Simulation summary

Formula & Symmetry & Method & Result \\
\hline
Sc2V4Zn3N3 & C2/c & r2SCAN & electrons per atom (filled shells, N 2p) 4.1; band centre from the Fermi level (filled shells, N 2p) -5.80 eV \\
Sr2AuZn3 & Fmmm & r2SCAN & electrons per atom (filled shells, Au 5d) 9.8; band centre from the Fermi level (filled shells, Au 5d) -4.70 eV; electrons per atom (filled shells, Zn 3d) 10; band centre from the Fermi level (filled shells, Zn 3d) -7.44 eV \\
SrZnAsCl & R-3m & r2SCAN+rVV10 & electrons per atom (filled shells, Cl 3p) 5.7; band centre from the valence band top (filled shells, Cl 3p) -4.16 eV \\
K2Pd3Ag & R-3m & r2SCAN & electrons per atom (filled shells, K 3p) 6.0; band centre from the Fermi level (filled shells, K 3p) -14.06 eV; electrons per atom (filled shells, Pd 4d) 9.5; band centre from the Fermi level (filled shells, Pd 4d) -1.70 eV; electrons per atom (filled shells, Ag 4d) 9.9; band centre from the Fermi level (filled shells, Ag 4d) -4.18 eV \\
TiNiAuZn & F-43m & r2SCAN & electrons per atom (filled shells, Ti 3d) 3.0; band centre from the Fermi level (filled shells, Ti 3d) -2.29 eV; electrons per atom (filled shells, Ni 3d) 8.9; band centre from the Fermi level (filled shells, Ni 3d) -1.80 eV; electrons per atom (filled shells, Au 5d) 9.6; band centre from the Fermi level (filled shells, Au 5d) -5.75 eV \\
BaMg2Ga4Al & R-3m & r2SCAN & electrons per atom (filled shells, Al 3p) 2.1; band centre from the Fermi level (filled shells, Al 3p) -4.88 eV \\
Ba6RhBi2 & P2_1/c & r2SCAN+rVV10 & electrons per atom (filled shells, Ba 5p) 6.0; band centre from the Fermi level (filled shells, Ba 5p) -14.43 eV; electrons per atom (filled shells, Rh 4d) 9.1; band centre from the Fermi level (filled shells, Rh 4d) -2.16 eV; electrons per atom (filled shells, Bi 6s) 1.9; band centre from the Fermi level (filled shells, Bi 6s) -10.44 eV \\
Ag3NiSb3S8 & R-3m & r2SCAN & electrons per atom (filled shells, Sb 5p) 2.3; electrons per atom (filled shells, S 3p) 4.7; band centre from the Fermi level (filled shells, S 3p) -3.51 eV \\
BaWN3 & P1 & r2SCAN & electrons per atom (filled shells, Ba 5p) 5.9; band centre from the valence band top (filled shells, Ba 5p) -12.08 eV; electrons per atom (filled shells, W 5d) 3.6; band centre from the valence band top (filled shells, W 5d) -4.13 eV; electrons per atom (filled shells, N 2p) 4.0; band centre from the valence band top (filled shells, N 2p) -3.26 eV \\
Ta3CSe3 & R-3 & r2SCAN+rVV10 & electrons per atom (filled shells, Ta 5d) 3.9; electrons per atom (filled shells, C 2p) 3.3; band centre from the Fermi level (filled shells, C 2p) -5.32 eV; electrons per atom (filled shells, Se 4p) 4.3; band centre from the Fermi level (filled shells, Se 4p) -3.90 eV \\
CaIn3 & P63/mmc & r2SCAN & electrons per atom (filled shells, In 5s) 1.3; band centre from the Fermi level (filled shells, In 5s) -5.04 eV; electrons per atom (filled shells, In 5p) 2.1; band centre from the Fermi level (filled shells, In 5p) -2.78 eV \\
CrNb4C2S4 & P2/m & r2SCAN & electrons per atom (filled shells, Cr 3d) 4.8; band centre from the Fermi level (filled shells, Cr 3d) -3.03 eV; electrons per atom (filled shells, Nb 4d) 4.0; electrons per atom (filled shells, C 2p) 3.2; band centre from the Fermi level (filled shells, C 2p) -4.72 eV; electrons per atom (filled shells, S 3p) 4.6 \\
CeNiGa & Pnma & r2SCAN & electrons per atom (filled shells, Ga 4s) 1.2; band centre from the Fermi level (filled shells, Ga 4s) -6.52 eV; electrons per atom (filled shells, Ga 4p) 2.1; band centre from the Fermi level (filled shells, Ga 4p) -2.28 eV \\
CaAcSnN3 & Pmmn & r2SCAN & electrons per atom (filled shells, Ac 6d) 1.4; band centre from the valence band top (filled shells, Ac 6d) -2.55 eV; electrons per atom (filled shells, Ac 5f) 0.5; band centre from the valence band top (filled shells, Ac 5f) -2.21 eV; electrons per atom (filled shells, Sn 5s) 1.0; band centre from the valence band top (filled shells, Sn 5s) -8.46 eV \\
Sr2PtSbO6 & C2/m & r2SCAN & electrons per atom (filled shells, Pt 5d) 7.9; band centre from the valence band top (filled shells, Pt 5d) -2.77 eV; electrons per atom (filled shells, Sb 5s) 0.7; band centre from the valence band top (filled shells, Sb 5s) -8.17 eV; electrons per atom (filled shells, Sb 5p) 1.1; band centre from the valence band top (filled shells, Sb 5p) -4.90 eV \\
Rb5Np2O8(O2)2 & C2/m & r2SCAN & electrons per atom (filled shells, O 2p) 4.4; band centre from the Fermi level (filled shells, O 2p) -2.93 eV \\